DFT results

## Gd2Ge2O7 [C2/m, no. 12]
DFT (r2SCAN) results
germanium 4p occupation number per atom: 1.0
centroid of the occupied Ge 4p PDOS (E_VBM = 0): -3.59 eV
oxygen 2p occupation number per atom: 5.0
centroid of the occupied O 2p PDOS (E_VBM = 0): -1.80 eV

## K2H7P3O9 [P-1]
DFT (r2SCAN) results
oxygen 2p occupation number per atom: 5.0
centroid of the occupied O 2p PDOS (E_VBM = 0): -2.18 eV

## Gd3ScO6 [Cmc21, no. 36]
DFT (r2SCAN) results
shear modulus μ: 61.1 GPa
tensile modulus: 160 GPa
Poisson's coefficient ν: 0.31
density ρ: 7.23 g/cm^3
incompressibility K: 141 GPa
universal anisotropy index A^U: 0.66

## Ir2GeAs [Pmc21, no. 26]
DFT (r2SCAN) results
electronic DOS at the Fermi energy: 0.16 per eV per atom